Calculated properties

Task: estimate the PBE0 result for Li4ZnAs2 in R-3m.
Answer: theoretical minimum direct energy gap 2.827 eV

Task: estimate the AM05 result for Ga2Al4N5P in P3m1 (+0.75% biaxial strain in the (11-20) plane).
Answer: near-Fermi-level density of states (DOS, window half-width ≈ 0.4 eV) 0.071 states/eV per atom